At the r²SCAN level, AlMn₂Si (Immm) shows an atomic volume of 12.4 Å^3/atom.

According to PBEsol, TlSbF6 (C2/m) has an atomic volume of 25.0 Å^3/atom.

At the HSE06 level, CsZnBiF6 (P312) shows a theoretical energy band gap of 5.87 eV.

According to WC, GaInNi₄Ti₆ (I4/mmm) has a theoretical energy band gap of 0.00 eV.